DFT results

When a v$_{\mathrm{O}}^{×}$ center (site 3 of 4) in MgMnVP$_2$O$_8$F$_2$ (P-1) (30-site supercell) is calculated with PBEsol, the net μ$_{spin}$ per cell is 12 Bohr magnetons and the maximum local spin moment is 3.870 Bohr magnetons.
We ran PBEsol on a V$_{\mathrm{I}}^{×}$ center (site 1 of 3) in Na$_4$AgI$_5$ (R-3m) (30-site supercell) (remark: doubtful: the moment doesn't fit the electron count, so bands are partly filled on this k-mesh) and found that its net μ$_{spin}$ per cell is 0.875 Bohr magnetons and its maximum local spin moment is 0.029 Bohr magnetons.
We ran PBEsol+U on a Hf$_{\mathrm{V}}$ center in Ca$_3$V$_2$O$_8$ (C2/m) (1-in-8 replacement) and found that its net μ$_{spin}$ per cell is 1 Bohr magnetons and its maximum local spin moment is 0.652 Bohr magnetons.
When a V$_{\mathrm{Mn}}^{×}$ center in a sheet of MnSnS$_4$ (36-site supercell) is calculated with N12-SX, the net μ$_{spin}$ per cell is 11 Bohr magnetons and the maximum local spin moment is 2.958 Bohr magnetons.
When an In$_{\mathrm{i}}^{×}$ center in InCuFe$_2$Se$_4$ (I-42m) (32-site supercell) is calculated with r2SCAN (remark: doubtful: the moment doesn't fit the electron count, so bands are partly filled on this k-mesh), the net μ$_{spin}$ per cell is 0.580 Bohr magnetons and the maximum local spin moment is 3.325 Bohr magnetons.
We ran r2SCAN on a V$_{\mathrm{Li}}^{×}$ center (site 2 of 2) in NaLi$_2$InF$_6$ (R3) (40-site supercell) and found that its net μ$_{spin}$ per cell is 1 Bohr magnetons and its maximum local spin moment is 0.089 Bohr magnetons.
We ran r2SCAN on Cr substituting for Mn in MnS (I-4m2) (1 in 16) and found that its net μ$_{spin}$ per cell is 1 Bohr magnetons and its maximum local spin moment is 4.263 Bohr magnetons.
We ran N12 on Ge substituting for P (site 2 of 5) in InAl5P5Sb (Cm) (1 in 15) (remark: doubtful) and found that its net μ$_{spin}$ per cell is 0.202 Bohr magnetons and its maximum local spin moment is 0.030 Bohr magnetons.